Simulation summary

With r2SCAN, we obtain for Na$_{2}$MgGaF$_{7}$ weberite a calculated least direct gap of 7.09 eV.
Calculations on orthorhombic TbCoC$_{2}$ [Amm2] with r2SCAN yield an elastic constant (C11) of 238 GPa, an elastic constant (C12) of 84.6 GPa, an elastic constant (C13) of 103 GPa, an elastic constant (C22) of 405 GPa, an elastic constant (C23) of 174 GPa and an elastic constant (C33) of 339 GPa.